DFT (r2SCAN) run on ordered K0.25Rb0.25Li0.5I (Amm2, No. 38) (remark: doubtful: the cell and its end members may not have kept one structure) finished: ΔE_mix vs. Cmcm RbLiI2 and Cmcm KLiI2 = 1.165 meV per atom